formula & case & functional & remark & result \\
\hline
oxygen vacancy with an added nitrogen atom near the interface of amorphous Al2O3 deposited on β-Ga2O3(-201) & 0.7 Å into the amorphous Al2O3 from interface 2 & r2SCAN & one site in one model; the glass itself may hold the carrier; includes a wider rearrangement of the stack; an unsure charge correction; the same calculation in HSE06 missed its lab check & transition level above valence band of β-Ga2O3 (+5/+1) 0.94 eV; transition level above valence band of β-Ga2O3 (+5/0) 0.92 eV \\
C on O's site near the interface of amorphous SiO2 on β-Ga2O3(-201) & 3.2 Å into the β-Ga2O3 from interface 1 & HISS & one site in one model; includes a wider rearrangement of the stack; an unsure charge correction; the same calculation in HSE06 missed its lab check & transition level above valence band of β-Ga2O3 (+4/-2) 3.52 eV \\